First-principles data

crystal, symmetry, functional, result
monoclinic Ru₂La₃Si₄, "C2/m, No. 12", r2SCAN meta-GGA, G 43.7 GPa; E-modulus 114 GPa; Poisson ratio (ν) 0.30; theoretical density 6.31 g cm⁻³; bulk modulus 95.4 GPa; universal anisotropic index 0.76
monoclinic Ni₄ZnMgO₈, "C2/m, No. 12", r²SCAN+U, magnetic transition temperature from mean-field theory (MFT) 35 K; Weiss temperature -20 K; energy width of the spin-wave spectrum 17 meV; maximum magnon velocity 4.9 km/s
orthorhombic PdNb₅, "Cmmm, No. 65", r2SCAN meta-GGA, mean Bader charge on niobium atoms 0.25 e; mean Bader charge on palladium atoms -1.27 e
La2Ir4GaAs3, P-4m2, r2SCAN meta-GGA, imaginary part of the interband dielectric function at 3 eV 14; imaginary part of the interband dielectric function at 5 eV 9.8
monoclinic UIn₂Br₄F₂, "C2/m, No. 12", r²SCAN+rVV10, closest U–F contact distance 2.06 Å; closest U–Br contact distance 2.84 Å; closest In–F contact distance 3.13 Å
Ba2OAtF, C2/m, r²SCAN+rVV10, electron density-of-states effective mass 0.37 m_0; effective conduction band density of states (300 K) 5.6e+18 cm^-3; energy of the next conduction band above the lowest one 1.05 eV; m_h 6.5 m_0; hole DOS mass m_dh 13 m_0; effective density of states for holes at T = 300 K 1.2e+21 cm^-3
monoclinic ZnMg₂Ca₂, "C2/c, No. 15", r2SCAN meta-GGA, closest Mg–Zn contact distance 2.85 Å; closest Ca–Zn contact distance 3.18 Å
tetragonal CrCu₄Te₄, "I4̄2m, No. 121", r2SCAN meta-GGA, DOS at the Fermi level 0.42 per eV per atom
rhombohedral Rh₄SiP, "R3̄m, No. 166", r2SCAN meta-GGA, CIELAB lightness 76; a* value -1; CIELAB b* -4; chroma (C*_ab) 4
monoclinic IrRh₂CoO₈, "P2/m, No. 10", r²SCAN+U, density of states at the Fermi level with spin-orbit coupling 0.43 per eV per atom
tetragonal FeSm₂BaS₅, "I4/mcm, No. 140", r2SCAN meta-GGA, mean local plus induced spin moment per Fe atom 4 Bohr magnetons
ZrPdAl, Pnma, r2SCAN meta-GGA, average Bader volume of Zr 15.8 Å³; average Bader volume of Pd 25.6 Å³; average Bader volume of Al 11.4 Å³